According to r2SCAN-D4//ωB97X-D3(BJ), the gas-phase ion-pair formation e⁻ + In(OH)(Me-amd)2 → In(Me-amd)2⁺ + OH⁻ + e⁻ (Me-amd: N,N'-dimethylacetamidinato) (remark: not checked against measurements) has a thermochemical threshold at 0 K of 7.11 eV.
At the HISS level, N on Si's site with added H near the interface of pseudomorphic Si0.75Ge0.25 on Si(001) (7.9 Å from interface 1 on the Si0.75Ge0.25 side) (remark: one site in one model; one charge is only metastable; the passivant doesn't stay bonded at the defect; the same calculation in HSE06 missed its lab check) shows a thermodynamic charge-state transition energy (+1/0) from the valence band top of Si0.75Ge0.25 of -0.22 eV and a thermodynamic charge-state transition energy (0/-1) from the valence band top of Si0.75Ge0.25 of 1.47 eV.
According to harmonic transition-state theory on r2SCAN+rVV10//rev-vdW-DF2, the reaction Ti(N(CH3)2)2Cl2* → Ti(CH3NCH2)(N(CH3)2)Cl2* + H* on Si-terminated C54-TiSi2(111) precovered with 7.3 CH3 per nm² (periodic surface cell of 1.36 square nanometres) (remark: the same calculation in rev-vdW-DF2 missed its lab check on clean surfaces' barriers; the surface itself rearranges; the layer rearranges into a lower form than its reference; an adsorbed state may be short-lived; the layer has a lower arrangement that the search missed; counts from the reactant's rearranged layer; may include a further rebuilding of the surface; may be too fast, as any rise to the separated fragments isn't counted) has a log10 kf(200 °C) in s⁻¹ of -3.5, a log10 kf(300 °C) in s⁻¹ of -0.8 and a log10 kf(400 °C) in s⁻¹ of 1.2.
According to harmonic transition-state theory on RPBE//rev-vdW-DF2, the reaction SiCl2CH3* → SiClCH3* + Cl* on Si/Ti-terminated Ti5Si3(0001) (remark: the program warned about an electronic state; no saddle was found on the path) has a log10 kf(200 °C) in s⁻¹ of 8.9, a log10 kf(300 °C) in s⁻¹ of 9.9, a log10 kf(400 °C) in s⁻¹ of 10.6 and a log10(k_rev/s⁻¹) at 300 °C, per site at unit coverages of 1.3.
According to HSE06 ΔSCF, an O atom (bonded to 2 Si at 1.61 Å with an angle of 134°; 2.6 Å from the defect's centre; 1.3 Å into the amorphous SiO2 from the Si/SiO2 interface at the channel's upper face) at interstitial O (charge 0; 0.8 Å into the Si from the Si/SiO2 interface at the channel's upper face) in a stack of HfO2/SiO2 (IL)/Si(001) (remark: atoms' shifts narrowly missed their lab check; one small model of the interface) has a ΔEB(O 1s) relative to the same atom in the defect-free system of 0.17 eV.
At the r2SCAN on HSE06 geometries level, the B_Al–O_N complex in wurtzite aluminium nitride (space group P63mc, no. 186) (charge 0, spin 1/2, about Cs symmetry, nucleus: N with 1 B at 1.59 Å and 3 Al at 1.92 Å, 1.59 Å from the atom with the most spin, mean of 2 alike) (remark: in a test radical the isotropic part was over 25% off the all-electron value) shows a ¹⁴N isotropic hyperfine coupling constant of 15.9 MHz and a nitrogen-14 anisotropic hyperfine parameter (A∥ − a)/2 of 2.43 MHz.
According to rev-vdW-DF2, an adlayer of NH2 on Al/Cu-terminated η2-CuAl(001) (axes b < c < a) (periodic surface cell of 1.23 square nanometres) (remark: not checked against measurements) has a ΔEf per adsorbate at 0.8 nm^-2 vs. NH3(g) and H2(g), mean of -1.26 eV.
According to ωB97X-D3(BJ), the reactant complex of the gas-phase abstraction Rh(MeCp)(chd) + CH3 → Rh(cyclo[CH2CHCHCHCHCH])(MeCp) + CH4 (doublet; chd: 1,3-cyclohexadiene) has a S − S(separated reactants) at 298 K and 1 bar of -133.0 J/(mol K), a Rh–C distance for the extra bond between the two reactants of 2.05 Å, a MBO(Rh–C) for the additional bond between reactants 1 and 2 of 0.99, a Hirshfeld group charge Q of the atoms originating from the first reactant of 0.21 e and an α minus β electron population on the first reactant's atoms of 0.95.
At the HSE06 hybrid DFT level, an O atom (bonded to 2 Ga at 1.91 Å and 1 Sn at 2.02 Å; bonded to the added Sn; 4.0 Å into the amorphous InGaZnO4 from the interface) at Sn on Ga's site with added F (charge 0; 5.0 Å into the amorphous InGaZnO4 from the interface) in a stack of amorphous SiO2 on amorphous InGaZnO4 (model 2) (remark: one small model of the interface) shows a ground-state IAO charge of O of -0.79 e.
According to PW6B95-D3(BJ)//ωB97X-D3(BJ), the ligand redistribution CoCl2(g) + SiH2Cl2(g) → CoHCl(g) + SiHCl3(g) (remark: not checked against measurements; the saddle lies below the separated products) has an enthalpic barrier on the quartet potential energy surface at 298 K with respect to infinitely separated reactants of 38.2 kJ/mol.
According to HISS, Se_O in β-gallia (O site type: 3 × Ga at mean 1.91 Å, spin polarization 0 μB at q = +2 and 1 μB at q = +1) (remark: a lower electronic state was found; one charge is never the lowest (negative U); one vibration describes it poorly; the host also self-traps holes; such barriers missed their lab check, and real ones can be far lower) has a classical activation energy for hole capture at charge +1, from the CC diagram of 0.01 eV and a Marcus barrier for hole capture in charge state +1 of 0.00 eV.
At the DD-RSH-CAM level, Pd_Si in elemental silicon-I (remark: unreliable, as a larger cell changes the relaxation energy greatly) shows a Franck–Condon shift for electron capture at charge +1 of 0.20 eV and a mean energy of the phonons coupled to electron capture by a center of charge +1 of 31 meV.
At the PBEsol ΔSCF on r2SCAN geometries level, a Hf atom (bonded to 2 N at 2.01 to 2.15 Å and 4 O at 2.08 to 2.25 Å; bonded to the added N; 2.2 Å into the amorphous HfO2 from the electrode's outer plane) at N on O's site (2.4 Å into the amorphous HfO2 from the electrode's outer plane) in a stack of amorphous HfO2 between TiN(001) electrodes (remark: atoms' shifts narrowly missed their lab check; one small model of the interface; the stack has a lower, rebuilt form; includes a wider rearrangement of the stack; a final state screened by an electron from the metal, up to 1 eV under the poorly screened one; the frozen core made Hf's shifts 21% too large in test molecules) shows a ΔEB(Hf 4f) relative to the same atom in the defect-free system of -1.53 eV, an initial-state Hf 4f binding energy shift relative to the same atom in the defect-free structure of -1.04 eV and a final-state term of ΔEB(Hf 4f) relative to the same atom in the defect-free model of -0.49 eV.
According to LAK on r2SCAN geometries, a Ga atom (bonded to 5 O and 1 H; to 6 O without the defect; 2.16 Å from the defect) at an O vacancy holding one H (charge +1; as H on metal; the missing O was bonded to 2 In and 2 Ga; nearest metals Ga at 1.9 Å, Ga at 2.2 Å, In at 2.4 Å, In at 2.4 Å and Zn at 3.5 Å) in amorphous 2:3:1 indium-gallium-zinc oxide (remark: such values missed their lab check; a learned potential made the glass) has a ⁷¹Ga C_Q of 16.9 MHz.
At the HSE06 hybrid DFT level, the Al_Hf–S_O complex in monoclinic hafnium dioxide (charge 0, spin 1/2, on the O site with 3 Hf at a mean 2.08 Å, about C1 symmetry, nucleus: O with 1 Al at 2.09 Å, 2 Hf at 2.10 to 2.11 Å and 1 S at 2.28 Å, 2.28 Å from the atom with the most spin) (remark: this charge is never the stable one) shows an atomic p spin population ρp (PAW sphere) of 0.296 electrons.
At the r2SCAN meta-GGA level, cleavage fracture on a (111) plane decorated with Bi_Rh substitutional defects in Rh (metallic rhodium) (space group Fm-3m, no. 225) (Bi areal density 4.0 nm⁻², i.e. 1 per 4 in-plane primitive cells, uncharged cell, interlayer spacing 2.19 Å at the cut) (remark: not checked against measurements) shows a change in rigid work of separation per Bi atom relative to the pure crystal of -1.80 eV, a σ_max of the rigid traction–separation curve of 25.6 GPa and a relative change in peak traction with respect to the pure crystal of -25.8 %.